Computed values

When Cd3AlGa2Bi3Te3 (Cm) (Cm order with 56% unlike pairs) is calculated with GGA-PBEsol, the relative energy vs. the Cm ordering with 67% heteroatomic pairs is -0.162 meV per atom.
When TiW2Al5 (P4/mmm) is calculated with MACE-MPA-0 (machine-learned potential), the lowest q = 0 optical phonon frequency ν_opt (minus sign if imaginary) is 85.88 1/cm.
We ran GGA-PBEsol on Pb2SeTe (Fd-3m) and found that its volume per atom is 31 A^3/atom.
We ran mTASK on C4Si (R3m, No. 160) (+2.4% uniaxial strain along [0001]) and found that its theoretical minimum direct band gap is 3.699 eV.
When ordered Cs0.2Na0.8Cl (Immm, No. 71) is calculated with r²SCANh, the theoretical E_gap is 5.9 eV.
We ran r²SCAN on NaTaO3 (Cmcm) (remark: doubtful) and found that its harmonic mean of the directional hole effective masses is 1.764 m_0.
We ran GGA-PBEsol on BiNb5 (Cmmm, No. 65) and found that its average DOS within approximately ±0.2 eV of the Fermi level is 0.854 states/eV per atom.
We ran r²SCAN on ZnSn2Cd2Se5 (R3m, No. 160) (at 4.5 GPa) and found that its volume per atom is 22 A^3/atom.